First-principles data

Calculations on W on Al's site in α-AlF3 (space group R-3c) with DD-RSH-CAM yield a d_min(W–F), q = 0 of 1.99 Å, a distance of the W atom from the lattice site, charge 0 of 0.01 Å, a d_min(W–F), q = -2 of 1.97 Å, a distance of the W atom from the lattice site, charge -2 of 0.83 Å, a d_min(W–F), q = -4 of 2.03 Å and a distance of the W atom from the lattice site, charge -4 of 0.37 Å.